First-principles data

## Ru(0001), with a quarter layer of O in hcp hollows (2×2), C atom (in CH3In; bonded to 3 H and In) of reacted InMe3 (split into CH3In (on Ru) and 2 × CH3 (on Ru)), coverage 0.99 per nm²
RPBE ΔSCF on r2SCAN+rVV10 geometries results
remark: not checked against measurements; other products may be lower
E_B(C 1s) + Φ(adsorbate-free surface) − E_B(C 1s, C bonded to 3 H and In in gas-phase InMe3): -0.46 eV

## zinc-blende GaAs (space group F-43m), As on Ga's site next to O on As's site, in its lowest form at each charge
HSE06 results
change in charged-state formation energy at E_F = VBM, q = +1, hydrostatic ΔV/V = -1.5%: -114 meV
change in charged-state formation energy at E_F = VBM, q = +1, hydrostatic ΔV/V = +1.5%: 107 meV
strain-induced change in formation energy of the defect in charge state +1 with the Fermi level at the valence band maximum, most favourable orientation, (001) biaxial strain of -2%: -120 meV
strain-induced change in formation energy of the defect in charge state +1 with the Fermi level at the valence band maximum, most favourable orientation, (001) biaxial strain of +2%: 281 meV
E_form(ε = -1%) − E_form(ε = 0), uniaxial σ ∥ [110], q = +1, E_F = E_V, lowest-energy orientation: -52 meV
E_form(ε = +1%) − E_form(ε = 0), uniaxial σ ∥ [110], q = +1, E_F = E_V, lowest-energy orientation: 4 meV

## beta-Si3N4 (space group P63/m), C_i center, in its lowest form at each charge
DD-r2SCAN results
remark: not checked against measurements
double acceptor level (2-/1-) above E_v: 4.24 eV
pressure coefficient of ε(-1/-2) − E_V: 19 meV/GPa
d(E_C − E_T)/dp, -1/-2 level: -5 meV/GPa

## amorphous HfO2 with 6.7 OH per 100 Å² of surface, reaction [C4H10O3P]H* + Hf(OtBu)4 → [C4H10O3P]Hf(OtBu)3* + tBuOH (Hf(OtBu)4 = tetrakis(tert-butoxo)hafnium) at a full inhibitor layer of butylphosphonic acid (bound by BuPO3H2 + OH* → PC4H10O3* + H2O; 3.3 per nm²), 1.19 nm² cell
ωB97M-V//r2SCAN+rVV10 results
remark: not checked against measurements; one patch of a glass that a learned potential made
apparent barrier (transition state vs. separated reactants): 0.01 eV
energy of the adsorbed products relative to the separated reactants: -0.41 eV
overall energy change of reaction from isolated reactants to isolated products: 0.22 eV

## reaction TiI4* + Si* → TiI3* + SiI* on Si-terminated C54-TiSi2(111)
harmonic transition-state theory on rev-vdW-DF2 results
remark: this method missed its lab check on barriers; the surface itself rearranges
log₁₀(k_1/s⁻¹), forward step, per site with θ = 1 for each adsorbed reactant, T = 200 °C: 11.2
log₁₀(k_1/s⁻¹), forward step, per site with θ = 1 for each adsorbed reactant, T = 300 °C: 11.4
log₁₀(k_1/s⁻¹), forward step, per site with θ = 1 for each adsorbed reactant, T = 400 °C: 11.5

## Al2La (space group Fd-3m), La on Al's site paired with one Al vacancy
PBEsol results
remark: the same calculation in r2SCAN missed its lab check on diffusion in compounds
defect formation energy (effective), E_f^eff, for the on-stoichiometry crystal at 300 °C: 2.65 eV

## intermediate complex in the gas-phase insertion reaction of ZrCl4 with SiF2 forming Zr(SiClF2)Cl3, singlet, with both the old and the new bonds
ωB97X-D3(BJ) results
Zr–Cl distance (bond broken in the reaction): 2.64 angstrom
zirconium-chlorine bond order from Mayer analysis for the bond that the reaction breaks: 0.48
Zr–Si distance (bond formed in the reaction): 3.02 angstrom
Mayer bond order for the zirconium–silicon bond established in the course of the reaction: 0.05
Si–Cl distance (bond formed in the reaction): 2.28 angstrom
Mayer bond order for the silicon–chlorine bond established in the course of the reaction: 0.76

## a single Rh adatom on Rh(111) with a quarter monolayer of Cl
PBEsol results
remark: the same calculation in r2SCAN+rVV10 missed its lab check on metal adatoms; the added element's arrangement is assumed
adatom adsorption energy, E_ads = E(slab+atom) − E(slab) − E(atom): -5.183 eV

## one adsorbed Ni atom on the bare (100) surface of ZrN, unreacted with the surface
RPBE results
remark: the same calculation in r2SCAN+rVV10 missed its lab check
−E_ads, relative to the free atom (positive for stable adsorption): 2.74 eV

## bare MgO(100), surface O atom (bonded to 5 Mg, and to Si of the adsorbate; 0.1 Å above the adsorbate-free surface's top heavy atom) beside reacted trisilylamine (rearranged), coverage 0.71 per nm²
HSE06 ΔSCF on r2SCAN+rVV10 geometries results
remark: its lab check passed, but had no case like this; other products may be lower
E_B(O 1s) (adsorbate-free surface E_vac = 0, calibrated to one experimental line): 534.05 eV
ΔE_B(O 1s) relative to the substrate line: 0.35 eV

## ordered Ge0.25Si0.75 (space group P-4m2), Li_Ge center, an ordered alloy
HSE06 results
shortest Li–Si separation, defect charge +1: 2.48 angstrom
off-center distance of the Li dopant, charge state +1: 0.32 angstrom
shortest Li–Si separation, defect charge 0: 2.43 angstrom
off-center distance of the Li dopant, charge state 0: 0.21 angstrom
shortest Li–Si separation, defect charge -1: 2.32 angstrom
off-center distance of the Li dopant, charge state -1: 0.53 angstrom

## cadmium-doped ZrO2 in the polar Pca2_1 phase, Cd on 3.12% of cation sites with compensating V_O on 1.56% of O sites, stress-free, one quasi-random Zr31CdO63 cell, uniform polarization reversal with the polar and spacer layers swapping roles
HSE06 on r2SCAN+rVV10 geometries results
remark: not checked against measurements
polarization reversal barrier: 39.8 meV per formula unit

## the reactant complex of the gas-phase reaction HfCpCl3 + Si(OH)(NH2)3 → Hf(OSi(NH2)3)CpCl2 + HCl, singlet; second reactant: a molecular model of a silanol on nitride; surface modeled: silicon nitride
PW6B95-D3(BJ)//ωB97X-D3(BJ) results
remark: not checked against measurements
enthalpy at 298 K with respect to the infinitely separated reactants: -109.0 kJ/mol

## amorphous Ta2O5 with 4.7 OH per 100 Å² of surface, reaction Hf(NMe2)4 → HfC8H24N4(H2)* (in which the surface's O-H bond parts, with what it took from the surface in brackets; Hf(NMe2)4 = tetrakis(dimethylamido)hafnium) at a full inhibitor layer of trimethoxy(propyl)silane (bound by Si(nPr)(OMe)3 + H* → SiC5H13O2* + CH4O; 1.6 per nm²), 1.27 nm² cell, gas at 10 Pa
transition-state theory on HSE06-D3(BJ)//r2SCAN+rVV10 results
remark: not checked against measurements; from a constrained structure, not a true saddle; one patch of a glass that a learned potential made; the product can fall back, so it assumes a further step that takes 1 s; the slab has a lower form; the top may be a constrained point on the way into the layer; with estimated vibrations
base-10 logarithm of the per-site net rate in s⁻¹ at 150 °C, assuming no competing reactions: -12.8
base-10 logarithm of the per-site net rate in s⁻¹ at 250 °C, assuming no competing reactions: -14.1
base-10 logarithm of the per-site net rate in s⁻¹ at 350 °C, assuming no competing reactions: -15.0

## gaseous AsMe2(NCO), name: (isocyanato)dimethylarsine
binary-encounter-Bethe (BEB) theory on Hartree-Fock orbitals with an ωB97M-V threshold results
remark: not checked against measurements
total electron-impact ionization cross section Q_ion(70 eV): 13.1 Å²
total electron-impact ionization cross section Q_ion(100 eV): 12.9 Å²
total electron-impact ionization cross section Q_ion(200 eV): 10.4 Å²
total electron-impact ionization cross section Q_ion(500 eV): 6.15 Å²
total electron-impact ionization cross section Q_ion(1000 eV): 3.74 Å²

## adlayer of atomic Si on Si-terminated TiSi(210) (axes b < c < a), 0.97 nm² cell
rev-vdW-DF2 results
Φ at 16.4 adsorbates per nm²: 4.58 eV
mean Bader partial charge summed over each adsorbate, at 16.4 adsorbates per square nanometer: -0.13 e